We ran r2SCAN with spin-orbit coupling in second variation on Co1 Pd2 (Immm) and found that its K (r2SCAN) is 1.61 MJ/m³, its magnetocrystalline anisotropy energy per magnetic atom (r2SCAN) is 0.418 meV and its orbital contribution μL to the moment of the most magnetic atom in r²SCAN is 0.093 μ_B.